First-principles data

The band of the Mo-O stretch of O bonded to Mo (one mode per cell) at the reacting site after the step MoO2Cl2 → MoO2Cl* + Cl* on bare GaN(10-10) (1.0 nm² cell) was studied in r2SCAN+rVV10 (remark: the product may have lower forms), where its vibrational frequency in the harmonic approximation equals 1037 cm⁻¹.